First-principles data

r²SCAN predicts that monoclinic Zr5As2Te4 (space group C2/m) (face: (1 0 0)) has a surface energy of the lowest termination of (100) of 0.14 J/m² and a work function of the lowest termination of (100) of 5.21 eV. r²SCAN gives cubic In2Y6O (space group Fm-3m) (face: (1 0 0)) a surface energy of the lowest termination of (100) of 0.85 J/m² and a work function of the lowest termination of (100) of 2.99 eV.